First-principles data

1. SrAu10In (space group Pmmm): r²SCAN nearest neighbours (Au–Au) 2.74 Å, nearest neighbours (Au–In) 2.96 Å, nearest neighbours (Sr–Au) 3.27 Å
2. Cs$_{2}$SiH$_{5}$F (space group I4mm): r²SCAN nearest neighbours (Si–H) 1.58 Å, nearest neighbours (Si–F) 1.78 Å, nearest neighbours (Cs–H) 3.06 Å
3. Y2Ga3Al2 (space group Cmcm): r²SCAN nearest neighbours (Ga–Ga) 2.41 Å, nearest neighbours (Ga–Al) 2.53 Å, nearest neighbours (Y–Ga) 3.02 Å
4. Sr6Pt(CN2)2N3 (space group P21212): r²SCAN nearest neighbours (C–N) 1.23 Å, nearest neighbours (Pt–N) 2.01 Å, nearest neighbours (Sr–N) 2.52 Å
5. La$_{4}$Y$_{3}$In$_{4}$ (space group Immm): r²SCAN nearest neighbours (Y–In) 3.14 Å, nearest neighbours (La–La) 3.16 Å
6. Sc$_{2}$Cr$_{2}$Ge$_{2}$C (space group C2/m): r²SCAN nearest neighbours (Cr–C) 1.89 Å, nearest neighbours (Sc–C) 2.44 Å, nearest neighbours (Cr–Ge) 2.45 Å
7. Sr$_{2}$ScGeSe$_{5}$ (space group Cmc2$_{1}$): r²SCAN+rVV10 nearest neighbours (Ge–Se) 2.38 Å, nearest neighbours (Sc–Se) 2.59 Å, nearest neighbours (Sr–Se) 3.12 Å
8. HfTcRuSb (space group F-43m): r²SCAN nearest neighbours (Hf–Ru) 2.78 Å, nearest neighbours (Hf–Tc) 2.78 Å, nearest neighbours (Tc–Sb) 2.78 Å